Calculated properties

Task: estimate the DFT-r2SCAN result for 4Hb-TaS2 [P63/mmc].
Answer: width of the energy window where the principal components of Re ε differ in sign 0.34 eV, chroma in the L*a*b* color space 7, CIE L* 56, colour coordinate a* 2, yellowness (b*) 7 and minimum plasma energy over polarizations 1.11 eV

Task: estimate the r²SCAN+rVV10 result for SrCdBi₂ intermetallic [I4/mmm, No. 139].
Answer: width of the energy window where the principal components of Re ε differ in sign 1.02 eV, chroma in the L*a*b* color space 11, CIE L* 73, colour coordinate a* 0.00, yellowness (b*) -11 and minimum plasma energy over polarizations 0.84 eV